DFT results

Within HSE06, YPSe2S2 (#2) is found to have a calculated monolayer band gap of 2.62 eV. Within HSE06, Ga2Mg3Cl8 (#12) is found to have a calculated monolayer band gap of 5.36 eV. AcHBrCl (#160) was studied in HSE06, where its calculated monolayer band gap equals 5.76 eV. Within r²SCAN+rVV10, IrNi2Te6 (#12) is found to have a calculated monolayer band gap of 0.00 eV. Within HSE06, C2H8Li2N10O3 (#2) is found to have a calculated monolayer band gap of 5.31 eV. Within HSE06, YBiO2I2 (P4mm) is found to have a calculated monolayer band gap of 2.73 eV. molybdenum(IV) selenide (#187) was studied in HSE06, where its calculated monolayer band gap equals 1.92 eV. Within HSE06, NiBrCl (#31) is found to have a calculated monolayer band gap of 3.59 eV.